DFT results

compound; case; functional; remark; oxygen-17 quadrupolar coupling C_Q [MHz]
InGaZnO4 (amorphous, quench rate = 270 K/ps); "O atom (bonded to 2 In and 1 Ga; 3.62 Å from the defect) at interstitial H (charge +1; as a hydroxyl; nearest metals Ga at 2.6 Å, Zn at 2.7 Å, In at 2.7 Å, In at 3.0 Å and In at 3.0 Å)"; LAK on r2SCAN geometries; "such values missed their lab check; a learned potential made the glass; includes a lasting rearrangement of the glass"; 5.23